LAK on r2SCAN geometries run on amorphous In-Ga-Zn oxide (In:Ga:Zn = 1:1:2), O atom (bonded to 2 In and 2 Zn; 3.16 Å from the defect) at an O vacancy (charge +2; the missing O was bonded to 1 In and 3 Zn; nearest metals Zn at 2.0 Å, Zn at 2.0 Å, Zn at 2.3 Å, In at 2.4 Å and In at 3.3 Å) (remark: such values missed their lab check; a learned potential made the glass; includes a lasting rearrangement of the glass) finished: C_Q(¹⁷O) = 1.92 MHz
HSE06 on r2SCAN geometries run on a-In–Ga–Zn–O with cation ratio In:Ga:Zn = 2:3:1, O atom (bonded to 2 In and 1 Ga; 3.24 Å from the defect) at an O vacancy holding two H (charge 0; as two H on metals; the missing O was bonded to 1 In and 2 Ga; nearest metals Ga at 1.8 Å, In at 2.1 Å, Ga at 2.5 Å, Zn at 3.3 Å and Ga at 3.4 Å) (remark: such values missed their lab check; a learned potential made the glass) finished: C_Q(¹⁷O) = 5.60 MHz
DFT-r2SCAN run on amorphous In-Ga-O with In:Ga = 1:1, O atom (bonded to 3 In and 1 Ga at 1.97 to 2.26 Å), quenched structure 4, no defects (remark: such values missed their lab check; a learned potential made the glass) finished: C_Q(¹⁷O) = 2.35 MHz, EFG tensor asymmetry = 0.74
LAK on r2SCAN geometries run on a-In–Ga–Zn–O with cation ratio In:Ga:Zn = 1:3:6, O atom (bonded to 2 Ga and 1 Zn; 3.04 Å from the defect) at an O vacancy holding two H (charge 0; as two H on metals; the missing O was bonded to 1 Ga and 3 Zn; nearest metals Ga at 1.9 Å, Zn at 2.0 Å, Zn at 2.0 Å, Zn at 2.3 Å and Ga at 3.4 Å) (remark: such values missed their lab check; a learned potential made the glass) finished: C_Q(¹⁷O) = 4.55 MHz
HSE06 on r2SCAN geometries run on a-In–Ga–Zn–O with cation ratio In:Ga:Zn = 10:1:1, O atom (bonded to 3 In and 1 Ga at 1.93 to 2.50 Å), quenched structure 3, no defects (remark: such values missed their lab check; a learned potential made the glass) finished: C_Q(¹⁷O) = 3.62 MHz
DFT-r2SCAN run on amorphous InGaZnO4 with a low mass density of 5.24 g cm⁻³, O atom (bonded to 2 In and 2 Zn; 3.54 Å from the defect) at an O vacancy (charge 0; the missing O was bonded to 2 In and 1 Zn; nearest metals In at 1.6 Å, In at 1.7 Å, Zn at 2.2 Å, Ga at 3.2 Å and Zn at 3.3 Å) (remark: such values missed their lab check; a learned potential made the glass) finished: C_Q(¹⁷O) = -1.87 MHz, EFG tensor asymmetry = 0.31
LAK on r2SCAN geometries run on a-In–Ga–Zn–O with cation ratio In:Ga:Zn = 1:3:2, O atom (bonded to 3 Ga and 1 Zn; 3.05 Å from the defect) at an O vacancy (charge +2; the missing O was bonded to 2 In, 1 Ga and 1 Zn; nearest metals In at 2.1 Å, Ga at 2.2 Å, Zn at 2.5 Å, Zn at 3.6 Å and In at 3.6 Å) (remark: such values missed their lab check; a learned potential made the glass) finished: C_Q(¹⁷O) = -3.67 MHz
DFT-r2SCAN run on amorphous In-Ga-Zn oxide (In:Ga:Zn = 2:1:1), O atom (bonded to 1 In, 1 Ga and 1 Zn at 1.81 to 2.06 Å), defect-free, quenched sample 2 (remark: such values missed their lab check; a learned potential made the glass) finished: C_Q(¹⁷O) = 4.06 MHz, EFG tensor asymmetry = 0.54
LAK on r2SCAN geometries run on amorphous In-Ga-Zn oxide (In:Ga:Zn = 3:1:2), O atom (of a hydroxyl; neighbours In at 2.17 Å (which has 6 O), In at 2.27 Å (5 O); H at 0.966 Å; 0.97 Å from the defect) at an O vacancy holding two H (charge +2; as one H on metal and a hydroxyl; the missing O was bonded to 2 In and 1 Ga; nearest metals Ga at 1.8 Å, In at 2.2 Å, In at 2.4 Å, Ga at 3.4 Å and Zn at 3.5 Å) (remark: such values missed their lab check; a learned potential made the glass) finished: C_Q(¹⁷O) = -6.90 MHz, EFG tensor asymmetry = 0.41
HSE06 on r2SCAN geometries run on amorphous In-Ga oxide (In:Ga = 1:5), O atom (bonded to 3 Ga; 3.80 Å from the defect) at an O vacancy holding one H (charge -1; as H on metal; the missing O was bonded to 3 Ga; nearest metals Ga at 2.1 Å, Ga at 2.2 Å, Ga at 2.3 Å, Ga at 3.1 Å and Ga at 3.7 Å) (remark: such values missed their lab check; a learned potential made the glass; metals trap two of the electrons, and in HSE06 such forms are almost never as stable as charge +1; includes a lasting rearrangement of the glass) finished: C_Q(¹⁷O) = 5.57 MHz
HSE06 on r2SCAN geometries run on a-In–Ga–Zn–O with cation ratio In:Ga:Zn = 3:1:1, O atom (bonded to 2 In and 1 Ga at 1.83 to 2.17 Å), quenched structure 4, no defects (remark: such values missed their lab check; a learned potential made the glass) finished: C_Q(¹⁷O) = 3.81 MHz
DFT-r2SCAN run on a-In–Ga–Zn–O with cation ratio In:Ga:Zn = 3:2:1, O atom (bonded to 1 In, 1 Ga and 1 Zn; 3.24 Å from the defect) at an O vacancy (charge 0; the missing O was bonded to 3 In and 1 Ga; nearest metals Ga at 1.4 Å, In at 1.8 Å, In at 2.3 Å, In at 2.9 Å and Ga at 3.7 Å) (remark: such values missed their lab check; a learned potential made the glass; the structure isn't a minimum in HSE06) finished: C_Q(¹⁷O) = 4.98 MHz, EFG tensor asymmetry = 0.12
LAK on r2SCAN geometries run on a-In–Ga–Zn–O with cation ratio In:Ga:Zn = 4:2:3, O atom (bonded to 2 Ga and 2 Zn; 3.75 Å from the defect) at an O vacancy (charge +2; the missing O was bonded to 2 In, 1 Ga and 1 Zn; nearest metals Ga at 2.0 Å, In at 2.1 Å, In at 2.5 Å, Zn at 2.6 Å and Zn at 3.2 Å) (remark: such values missed their lab check; a learned potential made the glass) finished: C_Q(¹⁷O) = -2.42 MHz
LAK on r2SCAN geometries run on a-In–Ga–Zn–O with cation ratio In:Ga:Zn = 1:2:1, O atom (bonded to 1 In and 2 Zn at 1.89 to 1.98 Å), quenched structure 2, no defects (remark: such values missed their lab check; a learned potential made the glass) finished: C_Q(¹⁷O) = 4.94 MHz
HSE06 on r2SCAN geometries run on amorphous In-Zn-O with In:Zn = 1:5, O atom (bonded to 1 In and 3 Zn; 3.67 Å from the defect) at an O vacancy holding two H (charge +2; as one H on metal and a hydroxyl; the missing O was bonded to 1 In and 3 Zn; nearest metals Zn at 1.9 Å, Zn at 2.2 Å, In at 2.3 Å, Zn at 2.8 Å and Zn at 3.1 Å) (remark: such values missed their lab check; a learned potential made the glass) finished: C_Q(¹⁷O) = -3.03 MHz
HSE06 on r2SCAN geometries run on amorphous In-Zn oxide (In:Zn = 1:3), O atom (bonded to 4 Zn at 1.92 to 2.01 Å), defect-free, quenched sample 1 (remark: such values missed their lab check; a learned potential made the glass) finished: C_Q(¹⁷O) = 1.64 MHz